Q: What does HISS give for O interstitial near the amorphous ZrO2/amorphous Al2O3 interface (0.2 Å into the amorphous Al2O3 from interface 2, bonded to 1 Al + 1 O + 2 Zr at charge 0, bonded to 1 Al + 2 Zr at charge -2) (remark: one site in one model; a metastable level in HSE06; the same calculation in HSE06 missed its lab check)?
A: The (0/-1) charge transition level above the VBM of amorphous ZrO2 is 3.02 eV.